Computed values

| Crystal | System | Theory | Remark | Result |
|---|---|---|---|---|
| the aqueous cleavage of the Si-N bond of SiF3-N(SiH3)2 (a cluster model of silicon nitride) by water (helped by F⁻) | 3 further explicit waters, etchant at 1 mol/L, associative path | ωB97M-V/SMD//B3LYP-D4 | this method missed its lab check; no saddle was found, so a constrained structure stands in for it | electronic energy of transition state 1 (silicon–fluorine bond formation) referenced to the infinitely separated reactants -29.8 kJ mol⁻¹ |
| amorphous In-Ga-Zn-O (In:Ga:Zn = 1:3:2) | Zn atom (neighbours O at 1.89, 1.90, 1.97 and 2.08 Å; nearest metal Ga at 2.80 Å; 2.67 Å from the defect) at interstitial H (charge 0; as H on metal; nearest metals Zn at 1.9 Å, Zn at 2.5 Å, Ga at 2.5 Å, Zn at 2.7 Å and Ga at 3.0 Å) | LAK on r2SCAN geometries | a learned potential made the glass; the structure isn't a minimum in HSE06; this form is never the stable one in HSE06 | atomic s spin population ρs in the PAW sphere -0.002 electrons; p-electron spin moment of the atom within its PAW sphere -0.002 electrons; net spin of d character in the atom's projector augmented-wave sphere 0.004 electrons |